First-principles data

According to r²SCAN+rVV10, a Mo atom (bonded to 6 F, and to As of the surface) of intact adsorbed MoF6 on clean GaAs(110) surface (areal coverage of 0.74 per square nanometer) has a shortest Mo-F bond distance of 1.84 angstrom, a max. Mo-F bond distance of 1.98 angstrom, a length of the Mo-As bond to the substrate of 2.86 angstrom and a z coordinate relative to the highest non-hydrogen atom of the slab without adsorbate of 2.0 angstrom.

According to r²SCAN+rVV10, a Mo atom (bonded to 6 F, and to O of the surface) of intact adsorbed MoF6 on TiO2(101) (anatase, clean surface) (areal coverage of 0.86 per square nanometer) (remark: at best metastable, as a reacted form is lower) has a shortest Mo-F bond distance of 1.82 angstrom, a max. Mo-F bond distance of 2.01 angstrom, a length of the Mo-O bond to the substrate of 2.07 angstrom and a z coordinate relative to the highest non-hydrogen atom of the slab without adsorbate of 1.9 angstrom.